Task: estimate the rev-vdW-DF2 result for ScI3 adsorbed on the ScSi (010) face terminated by scandium and silicon (c axis shortest, b axis longest).
Answer: shortest bond from adsorbate Sc to surface Si 2.64 Å, shortest bond from adsorbate Sc to surface Sc 3.27 Å, shortest bond from adsorbate I to surface Sc 2.94 Å and longest Sc-I bond length within the adsorbate 2.81 Å